When ordered GaP0.6As0.4 (space group #160) (on the lattice of Al5P3As2) is calculated with PET-OMat-S (machine-learned potential), the lowest optical-branch frequency at the BZ center (negative for an imaginary mode) is 46.44 cm^-1. When wurtzite MgO (space group #186) (-2.4% uniaxial strain along [1-100]) is calculated with PBEsol, the lowest optical-branch frequency at the BZ center (negative for an imaginary mode) is 178.6 cm^-1. We ran PBE on InAlO3 (space group R-3c) and found that its lowest optical-branch frequency at the BZ center (negative for an imaginary mode) is -138.6 cm^-1. We ran PBEsol on α-F2HK (space group #140) (+0.75% uniaxial strain along [110]) and found that its lowest optical-branch frequency at the BZ center (negative for an imaginary mode) is 101.6 cm^-1, its ε∞ (isotropic average) is 1.936 and its directionally averaged long-wavelength refractive index is 1.391. Experiment gives unstrained F2HK (I4/mcm) a refractive index of 1.354 (single crystal, at 589 nm, in the basal plane). We ran SevenNet-l3i5 (machine-learned potential) on CsIrLaO4 (space group #107) and found that its lowest optical-branch frequency at the BZ center (negative for an imaginary mode) is 41.31 cm^-1. We ran rVV10 on B2C2HgIn (space group #164) and found that its lowest optical-branch frequency at the BZ center (negative for an imaginary mode) is -88.78 cm^-1. When Ga2LuO6Y (space group #44) is calculated with PBEsol, the lowest optical-branch frequency at the BZ center (negative for an imaginary mode) is -89.00 cm^-1, the ε∞ (isotropic average) is 4.626 and the directionally averaged long-wavelength refractive index is 2.151. When AsCl2Mg4N (space group #119) is calculated with PET-OMAD-S (machine-learned potential), the lowest optical-branch frequency at the BZ center (negative for an imaginary mode) is -176.8 cm^-1. When AgORb (space group #129) (on the lattice of RbKO) is calculated with MACE-MPA-0 (machine-learned potential), the lowest optical-branch frequency at the BZ center (negative for an imaginary mode) is -60.55 cm^-1. When Au3InBi4 (space group P-3m1) is calculated with PET-MAD-S 1.6 (machine-learned potential), the lowest optical-branch frequency at the BZ center (negative for an imaginary mode) is 18.20 cm^-1. When CdI2-type Se2Sn (-0.5% biaxial strain in the (0001) plane) is calculated with PBE+D3(BJ), the lowest optical-branch frequency at the BZ center (negative for an imaginary mode) is 122.8 cm^-1. When Cl4GePb (space group #166) is calculated with PBE, the lowest optical-branch frequency at the BZ center (negative for an imaginary mode) is -108.6 cm^-1. We ran PBE on marcasite-type FeSe2 (-1% biaxial strain in the (010) plane) and found that its lowest optical-branch frequency at the BZ center (negative for an imaginary mode) is 145.8 cm^-1. We ran PBE on ordered In0.5Al1.5O3 (space group #146) and found that its lowest optical-branch frequency at the BZ center (negative for an imaginary mode) is 169.2 cm^-1. When ordered In0.5Ga0.5S (space group #164) (+1.5% biaxial strain in the (0001) plane) is calculated with PBE+D3(BJ), the lowest optical-branch frequency at the BZ center (negative for an imaginary mode) is 19.20 cm^-1. We ran PBEsol+D3 on AsMg2RbSe (space group #119) (-0.5% biaxial strain in the (001) plane) and found that its lowest optical-branch frequency at the BZ center (negative for an imaginary mode) is 47.37 cm^-1. When 2H delafossite CuGaO2 is calculated with PBEsol+D3(BJ), the lowest optical-branch frequency at the BZ center (negative for an imaginary mode) is 46.44 cm^-1. When ordered Sc0.5In0.5N (space group #12) is calculated with PBE, the lowest optical-branch frequency at the BZ center (negative for an imaginary mode) is 119.2 cm^-1. We ran PET-MAD-S 1.6 (machine-learned potential) on Cd4SeTe5Zn2 (space group #25) and found that its lowest optical-branch frequency at the BZ center (negative for an imaginary mode) is 28.50 cm^-1. We ran rigid-ion Morse (force field) on LiNbO3-type MgO3Ti (space group #161) and found that its lowest optical-branch frequency at the BZ center (negative for an imaginary mode) is 210.9 cm^-1. When ordered Mg0.5Zn0.5O (space group #123) (+3% biaxial strain in the (001) plane) is calculated with LAK (remark: doubtful), the lowest optical-branch frequency at the BZ center (negative for an imaginary mode) is 227.1 cm^-1. When MnFeNi2 (space group Pmmm) is calculated with PET-OMat-S (machine-learned potential), the lowest optical-branch frequency at the BZ center (negative for an imaginary mode) is 144.4 cm^-1. When AsGa6P2Sb3 (space group #25) is calculated with r²SCAN, the lowest optical-branch frequency at the BZ center (negative for an imaginary mode) is 46.55 cm^-1. When Ga2La (space group #191) (-0.75% biaxial strain in the (0001) plane) is calculated with PBEsol, the lowest optical-branch frequency at the BZ center (negative for an imaginary mode) is 50.37 cm^-1.